Calculated properties

## Li₂GeMoN₄ (I-4), +2% biaxial strain in the (001) plane, other dimensions held
r2SCAN results
lowest optical phonon at the zone centre (negative if imaginary): 243.5 cm⁻¹

## Al₃Ti₄ (P6/mmm), +3% shear strain between [1-100] and [0001]
EAM (force field) results
remark: doubtful: it relaxed to a cell whose proportions differ from the given one's by over 8%
lowest optical phonon at the zone centre (negative if imaginary): 138.9 cm⁻¹

## 6H-SiC (P6₃mc), +1% biaxial strain in the (10-10) plane
r2SCAN+D4 results
computed band gap: 2.25 eV
measured: unstrained SiC (6H, P63mc): band gap = 3.03 eV (300 K)

## Na₃H₂F (P-3m1)
PET-MAD-S 1.6 (machine-learned potential) results
volume: 13.0 Å³/atom

## ScCu₂CrN (P4/mmm)
r2SCAN results
density of states within about 0.4 eV of the Fermi level: 0.580 states/eV per atom
spin polarisation near the Fermi level: 11.74 %

## 2H-TaS2 (P63/mmc), +3% uniaxial strain along [1-100]
r2SCAN-L results
computed band gap: 0.00 eV

## Fe2Ta2TeSe5 (Pm)
r2SCAN+D3(BJ) results
remark: not the ground state
mean distance from Te to its 3 nearest neighbours: 2.710 Å
mean distance from Se to its 3 nearest neighbours: 2.541 Å

## ordered CdS₀.₇₅Te₀.₂₅ (Pm)
HSE06 results
highest zone-centre vibration of the computed cell: 280.5 cm⁻¹

## Mg3ZnAg2 (P4/mmm)
PET-MAD-S 1.6 (machine-learned potential) results
volume: 17.7 Å³/atom

## InCuSSe (I2₁2₁2₁), -1.5% uniaxial strain along [001]
PBEsol results
volume: 22.3 Å³/atom

## Sc₂N (P-3m1)
r2SCAN results
formation energy: -1.41 eV/atom

## RuTa₂ (P-3m1)
SCAN results
volume: 16.0 Å³/atom

## TlLaSSe (P-6m2)
r2SCAN results
remark: without LO-TO splitting
highest zone-center phonon: 250 cm-1

## ordered PbS₀.₈Te₀.₂ (I-4m2)
HSE06 results
electron effective mass: 0.70 m_e

## BiMgCa (I4/mmm)
PBEsol results
formation energy: -0.64 eV/atom

## TlK₃F₄ (Pm-3m)
HSE06 results
computed band gap: 4.69 eV